Simulation summary

chalcopyrite-type zinc tin diphosphide | r2SCAN | volume 22.6 Å³ per atom